amorphous SiO2 with 4.1 OH per nm², reaction O-H* + O-Zr(OH)3* → (O)2Zr(OH)2* + H2O (condensation; following O-H* + ZrCl4 → O-ZrCl3* + HCl and then O-ZrCl3* + H2O → O-ZrCl2(OH)* + HCl and then O-ZrCl2(OH)* + H2O → O-ZrCl(OH)2* + HCl and then O-ZrCl(OH)2* + H2O → O-Zr(OH)3* + HCl; the grafted Zr is bonded to one O and one OH of the surface), 1.45 nm² cell
functional: RPBE//r2SCAN+rVV10
remark: not checked against measurements; may be largely strain; one patch of a glass that a learned potential made
activation energy E<sub>a</sub>: 0.74 eV
back-reaction barrier from the surface-bound products: 0.39 eV
overall energy barrier including desorption (largest rise from any state to a subsequent one): 0.74 eV

baddeleyite-type HfO<sub>2</sub>, pair made of a substitutional Mg impurity at the Hf site and a substitutional S impurity at the O site, charge -1, spin 1/2, on the O site with 3 Hf at a mean 2.08 Å, about C1 symmetry, nucleus: Hf with 6 O at 2.04 to 2.23 Å and 1 S at 2.75 Å, 2.75 Å from the atom with the most spin
functional: PBEsol on HSE06 geometries
remark: this charge is never the stable one; the isotropic part lacks core polarization
isotropic hyperfine coupling constant of ¹⁷⁷Hf: 27.3 MHz
dipolar ¹⁷⁷Hf hyperfine coupling constant T (A∥ = a<sub>iso</sub> + 2T): 5.64 MHz

clean (100)-oriented TiN surface, C atom (in C4H10AlO; bonded to 3 H and C; one of 2 alike) of the adsorbed product of the step AlMe2(OiPr) → AlMe(OiPr)* + Me*, at a coverage of 0.86/nm²
functional: r2SCAN+rVV10
remark: the program warned about the relaxation's electronic state; the product may have lower forms
d_C-H: 1.09 angstrom
bonded C–C distance: 1.52 angstrom
height h above the top non-H atom of the adsorbate-free slab: 4.3 angstrom

Mo<sub>3</sub>Si (molybdenum silicide) (#223), K diffusing by the vacancy mechanism, substitutional on the Mo site, paired with a Mo vacancy, chemical potentials limited by the elemental phases or spontaneous vacancy formation, competing compounds neglected
functional: optB86b-vdW on r2SCAN geometries
remark: the same calculation in r2SCAN missed its lab check; diffusion in real samples may be far faster
Mo-rich activation energy for diffusion via equilibrium vacancies: 4.09 eV
Si-rich activation energy for diffusion via equilibrium vacancies: 3.68 eV

HfSiO4 (I41/amd), N on O's site next to Si on Hf's site, charge 0, spin 1/2, about Cs symmetry, nucleus: O with 1 Si at 1.63 Å and 2 Hf at 2.11 to 2.27 Å, 2.92 Å from the atom with the most spin, mean of 2 alike
functional: HSE
a<sub>iso</sub>(¹⁷O): -4.58 MHz
electron–nuclear dipolar coupling constant T for ¹⁷O (A∥ = A<sub>iso</sub> + 2T): -2.58 MHz
local spin population from Voronoi analysis: 0.014 electrons
l = 0 projected spin population in the atom's PAW sphere: 0.001 electrons
l = 1 component of the spin population in the atom's PAW sphere: 0.011 electrons

CH<sub>3</sub>OH(a) → CH<sub>3</sub>(a) + OH(a) on oxygen-precovered ruthenium (10-15) at 8.9 O nm⁻², simulation cell of 1.35 nm² in the surface plane
functional: harmonic transition-state theory on rev-vdW-DF2
remark: this method missed its lab check on clean surfaces' barriers; the layer rearranges into a higher form than its reference, and a lower one may exist; the search may have missed a lower arrangement of the layer
lg(k<sub>rev</sub>/s⁻¹) at 300 °C, site-normalised, unit coverages: -1.9

gaseous CoHCl, name: chlorohydridocobalt
functional: binary-encounter-Bethe (BEB) theory on G0W0 levels//ωB97X-D3(BJ)
remark: not checked against measurements
electron-impact total ionization cross section (TICS) at 12 eV: 0.177 Å²
electron-impact total ionization cross section (TICS) at 15 eV: 1.18 Å²
electron-impact total ionization cross section (TICS) at 20 eV: 2.84 Å²
electron-impact total ionization cross section (TICS) at 30 eV: 5.01 Å²
electron-impact total ionization cross section (TICS) at 50 eV: 6.78 Å²
electron-impact total ionization cross section (TICS) at 70 eV: 7.21 Å²

silicon dangling bond back-bonded to three silicon atoms near the interface of HfO<sub>2</sub> with Si(001), 0.7 Å into the Si from interface 2, the lower (001) face of Si against HfO2, total charge 0, reaction: Si-H + H2O → Si-OH + H2
functional: r²SCAN
remark: one path at one site in one model; an end point may not be fully relaxed; the path dips below its end; not checked against measurements
total-energy change from initial to final state: -0.78 eV